1. the reaction SiHCl3* → SiHCl2* + Cl* on Si-terminated Mo3Si(110) precovered with 8.9 Si per nm², 1.35 nm² cell: r²SCAN+rVV10//rev-vdW-DF2 (remark: not checked against measurements) surface reaction energy ΔE, each adsorbate in its own cell -1.04 eV
2. La2Si2O7 glass, reaction La-O + HBr → La-Br + H-O of one molecule with one La-O bond, averaged over 3 representative bonds: r²SCAN+rVV10 (remark: this method missed its lab check on reaction energies; a learned potential made the glass; the search is unsure in glasses with a metal; at some sites the attacked bond doesn't fully break; at some sites it includes a lasting rearrangement of the glass) energy change on reaction, starting from the free gas and the gas-free glass (negative when favoured) 0.23 eV